Computed values

At the r2SCAN level, Cu on Ga's site at the Ga core of the 30° Shockley partial in GaP [F-43m] (Burgers vector 1/6⟨112⟩, line along ⟨110⟩, glide plane (111), core structure: glide set, with its core atoms paired along the line, one defect per 15.4 Å of line) shows a shortest interatomic distance to Cu at the core in charge state 0 of 2.19 Å, a q_Löwdin(Cu) at the dislocation core, defect charge q = 0 of 0.71 e, a distance r from the core center, most stable site, charge state 0 of 0.8 Å and a ΔV/V (Voronoi) of its most favorable site in the clean core (q = 0) of 1.9 %.

At the r2SCAN level, Cu on Ga's site at the Ga core of the 30° Shockley partial in GaSb [F-43m] (Burgers vector 1/6⟨112⟩, line along ⟨110⟩, glide plane (111), core structure: glide set, with its core atoms paired along the line, one defect per 17.3 Å of line) shows a nearest-neighbor distance of Cu in bulk, q = -2 of 2.51 Å and a Löwdin partial charge of Cu in the bulk for the -2 charge state of 0.66 e.